First-principles data

Crystal; Case; Functional; Remark; Bond distance of the new Al-N bond in the product state [Å]; Bond distance of the new Al-H bond in the product state [Å]
H-passivated AlN(0001), except at the reaction site; reaction AlCH3(g) + NH2* → NH(AlH(CH3))* (insertion in a surface bond) at a surface Al atom, three out of four top-layer atoms carry H, as does an Al next to the site, 1.00 nm² simulation cell; r2SCAN+rVV10; the surface rearranged as it relaxed; 1.78; 1.78